α-Al2O3 (R-3c), Si on Al's site next to a vacancy of O, charge 0, spin 1/2, about C1 symmetry, nucleus: Al with 5 O at 1.87 to 2.05 Å, 3.11 Å from the atom with the most spin | hybrid DFT (HSE06) (remark: this charge is never the stable one; the isotropic part lacks core polarization) | ²⁷Al Fermi contact coupling A_iso: 490 MHz | b(²⁷Al) = (A_∥ − A_iso)/2: 19.0 MHz